{"formula": "HoCr2Si2", "sg": "I4/mmm, no. 139", "xc": "DFT (r2SCAN)", "largest phonon frequency in the Brillouin zone [cm⁻¹]": 452, "⟨ω_ph⟩ [cm⁻¹]": 232, "Debye temperature from the mean phonon frequency [K]": 446, "maximum phonon gap [cm⁻¹]": 55, "phonon zero-point energy E_ZP [meV atom⁻¹]": 43.2, "specific heat capacity at constant volume c_V (T = 298 K) [J/(g K)]": 0.340}
{"formula": "fangite (Tl3AsS4)", "xc": "r²SCAN+rVV10", "largest phonon frequency in the Brillouin zone [cm⁻¹]": 414, "maximum ω_LO(Γ) [cm⁻¹]": 414, "⟨ω_ph⟩ [cm⁻¹]": 146, "Debye temperature from the mean phonon frequency [K]": 280, "maximum phonon gap [cm⁻¹]": 136, "phonon zero-point energy E_ZP [meV atom⁻¹]": 27.1}
{"formula": "LaAgMgTe3", "sg": "P21/m, no. 11", "xc": "r²SCAN+rVV10", "largest phonon frequency in the Brillouin zone [cm⁻¹]": 229, "maximum ω_LO(Γ) [cm⁻¹]": 228, "⟨ω_ph⟩ [cm⁻¹]": 108, "Debye temperature from the mean phonon frequency [K]": 208, "maximum phonon gap [cm⁻¹]": 0, "phonon zero-point energy E_ZP [meV atom⁻¹]": 20.1}
{"formula": "BaZrSi2O7", "sg": "P21/c, no. 14", "xc": "DFT (r2SCAN)", "largest phonon frequency in the Brillouin zone [cm⁻¹]": 1096, "maximum ω_LO(Γ) [cm⁻¹]": 1096, "⟨ω_ph⟩ [cm⁻¹]": 444, "Debye temperature from the mean phonon frequency [K]": 851, "maximum phonon gap [cm⁻¹]": 133, "phonon zero-point energy E_ZP [meV atom⁻¹]": 82.5}